Simulation summary

* Pd6NbMg (P4/mmm), neutral palladium vacancy (V_Pd) (next to 4 Mg and 8 Pd), 32-site supercell, all Δμ = 0 relative to the elemental phases: SevenNet-0 (machine-learned potential) E_f 1.1 eV
* Y2HfP3 (P-3m1), neutral He interstitial, 24-atom cell: AM05 average DOS within approximately ±0.4 eV of the Fermi level 0.252 states/eV per atom
* Al8Mn4Sc (I4/mmm), neutral aluminum antisite on the manganese site (Al_Mn), cell size N_atoms = 26: r2SCAN meta-GGA average DOS within approximately ±0.4 eV of the Fermi level 0.505 states/eV per atom
* CrV2B6(10-10) slab (P6/mmm), 8.9 Å thick film: r2SCAN meta-GGA magnetic moment 0.1 μB/atom
* Co12HfTiSi8 (P-6m2): r2SCAN meta-GGA formation energy -0.5 eV per atom
* HgCd4S5 (Imm2): HSE06 hybrid DFT computed band gap 1.7 eV
* Ni7In3 (C2/m), (010) surface, 7.6 Å film: DFT (PBEsol) workfunction 4.6 eV
* Pt7Sn3 (C2/m), (100) surface, 22.8 Å film: HISS (remark: doubtful: it includes the strain energy of another functional's geometry) surface energy 1.2 J m-2
* tetragonal TiZn2O4, substitutional copper impurity at the zinc site (Cu_Zn) (6-fold site), 1 of 8 replaced: BEEF-vdW total spin magnetic moment of the cell 0.999 Bohr magnetons, maximum spin magnetic moment on a single atom 0.587 Bohr magnetons
* GaPtSi (F-43m), neutral silicon vacancy (V_Si), cell size N_atoms = 48: r2SCAN meta-GGA mean radial shift ⟨Δr⟩ of the defect's first neighbours (negative if inward) 0.188 angstrom, largest displacement magnitude among host-lattice atoms 0.188 angstrom
* Ga2CuNi3Zr2 (P3m1): HSE06 hybrid DFT (remark: doubtful: it includes the strain energy of another functional's geometry) formation energy -0.6 eV per atom
* MnCaOS(100) slab (Cmc2_1), 9.4 Å thick film: HSE06 hybrid DFT (remark: not the ground state) magnetic moment 1.2 μB/atom
* Ta2AlTiC4 (P2/m), neutral titanium antisite on the aluminum site (Ti_Al), 32-site supercell, all Δμ = 0 relative to the elemental phases: rev-vdW-DF2 (remark: doubtful: it includes the strain energy of another functional's geometry) E_f -2.8 eV
* NiPt2Fe(100) slab (I-4m2), 5.6 Å thick film: HSE06 hybrid DFT magnetic moment 1.3 μB/atom
* GaTaOCl4 (C2), sheet, 1 monolayer: rVV10 EA 5.2 eV
* Al4Ir2Mn, (0001) film, roughly 13 angstroms thick, using the ordered phase's crystallographic axes, outermost aluminum atoms replaced by indium: r²SCAN+SOC workfunction 4.0 eV